Computed values

Calculations on AsH$_{3}$ adsorbed on the clean m-HfO$_{2}$(001) surface (coverage 0.95 per nm², intact) with r2SCAN+rVV10 (remark: the surface is metastable, as it has a lower form) yield a net QTAIM charge of the adsorbate of 0.08 e and a shift in the local vacuum level above the surface upon adsorption of -0.62 eV. With G0W0@ωB97X-D3(BJ)//ωB97X-D3(BJ), we obtain for gaseous NiMe2(tmeda) (name: dimethyl(tetramethylethylenediamine)nickel) (remark: not checked against measurements) a negative of the energy of occupied level 1 relative to vacuum, counted from the highest, degenerate levels grouped of 6.0 eV, a negative of the energy of occupied level 2 relative to vacuum, counted from the highest, degenerate levels grouped of 6.4 eV, a negative of the energy of occupied level 3 relative to vacuum, counted from the highest, degenerate levels grouped of 7.4 eV, a negative of the energy of occupied level 4 relative to vacuum, counted from the highest, degenerate levels grouped of 7.8 eV, a negative of the energy of occupied level 5 relative to vacuum, counted from the highest, degenerate levels grouped of 7.9 eV and a negative of the energy of occupied level 6 relative to vacuum, counted from the highest, degenerate levels grouped of 10.2 eV. Calculations on the reaction O-In(acac)2* + H2O → O-In(OH)(acac)* + Hacac (co-reactant's ligand exchange; following O-H* + In(acac)3 → O-In(acac)2* + Hacac; the grafted In is bonded to one O and one OH of the surface) on bixbyite In$_{2}$O$_{3}$(111) ALD starting surface with 3.4 bridging hydroxyls (OH) per nm² (1.78 nm² cell) with HSE06-D3(BJ)//r2SCAN+rVV10 (remark: r2SCAN+rVV10 missed its lab check on barriers; a higher saddle may lie on the way; a lower path may exist; the barrier may be largely the molecule's release from another site) yield an energy barrier measured from the adsorbed state of 1.38 eV, a ΔE‡ measured from the infinitely separated reactants of 0.18 eV, a reverse activation barrier measured from the adsorbed final state of 0.35 eV and a ΔE‡_overall, largest rise from any state to a subsequent one, desorption step included of 2.48 eV. Calculations on CH2OH adsorbed on Ru(10-15) precovered with 2.2 tmm per nm² (1.35 nm² cell, tmm: trimethylenemethane) with r2SCAN+rVV10//rev-vdW-DF2 (remark: the same calculation in rev-vdW-DF2 missed its lab check on clean surfaces; the layer rearranges into a lower form than its reference; the search may have missed a lower arrangement of the layer) yield a formation energy (gas-phase references: CH$_{4}$, H$_{2}$O, H$_{2}$) of 0.76 eV and a ΔΔE_ads vs. clean surface (positive = weaker binding) of 0.45 eV.